Computed values

r²SCAN+rVV10 predicts that Fr2Cd2Te3 (C2/m, #12) has a b-axis hole effective mass of 0.42 m0 and a hole mass along the a-axis of 3.2 m0. r²SCAN+rVV10 gives LiSr2PaS5 (Cmc21) a mh* along c of 2.6 m0, a b-axis hole effective mass of 4.1 m0 and a hole mass along the a-axis of 7.0 m0. r2SCAN predicts that FeTeS (Pmn21) has a b-axis hole effective mass of 0.76 m0, a hole mass along the a-axis of 0.77 m0 and a mh* along c of 1.1 m0. r2SCAN gives FrRb4F5 (C2/m, #12) a b-axis hole effective mass of 8.6 m0 and a mh* (18° from c*) of 19 m0. r²SCAN+rVV10 gives Rb2Ag2PuSe4 (C2/m) a b-axis hole effective mass of 0.44 m0 and a hole mass along the a-axis of 4.3 m0. r²SCAN+U gives Ba2Cu2NiF12 (P-1) an effective hole mass along a direction 13 degrees from the crystallographic b axis of 2.8 m0, a hole eff. mass (27° from [1−11]) of 6.3 m0 and a mh* (16° from c*) of 25 m0. r2SCAN gives Li2PaNpN4 (I-4m2, #119) a mh* (ab plane) of 3.0 m0 and a mh* along c of 3.4 m0. r²SCAN+rVV10 gives BaZrSeS2 (P4/mmm) a mh* (ab plane) of 0.62 m0 and a mh* along c of 2.6 m0. r²SCAN+rVV10 predicts that Na2CeGeSe4 (P2/m, #10) has a hole effective mass at 9° from the a* axis of 0.77 m0, a b-axis hole effective mass of 0.80 m0 and an effective hole mass along a direction tilted 9° from the c axis of 2.5 m0. r²SCAN+U gives CuMn2O4 (Imma, #74) a mh* along c of 1.2 m0, a hole mass along the a-axis of 4.4 m0 and a b-axis hole effective mass of 5.5 m0. r2SCAN gives Ba2Cu2F7 (P-1, #2) a b-axis hole effective mass of 5.8 m0 and a hole eff. mass (20° from [1−11]) of 37 m0. r2SCAN predicts that Li2HgInF8 (I-4m2, #119) has a mh* (ab plane) of 2.8 m0 and a mh* along c of 49 m0. r²SCAN+rVV10 gives C10H8Br2N2Pb (C2/c, #15) a hole eff. mass (10° from [101]) of 2.0 m0, a b-axis hole effective mass of 3.2 m0 and a hole eff. mass (26° from [10−1]) of 4.6 m0. r2SCAN predicts that Pu(NO2)3 (R3m, #160) has a mh* along c of 17 m0. r²SCAN+rVV10 gives C6H10Cl4CuN8 (P21/c) a mh* along c of 1.0 m0 and a b-axis hole effective mass of 2.3 m0. r2SCAN gives Li2GeO3 (C2/m, #12) a hole eff. mass (4° from [101]) of 1.3 m0, a b-axis hole effective mass of 3.1 m0 and a hole eff. mass (6° from [10−1]) of 3.8 m0.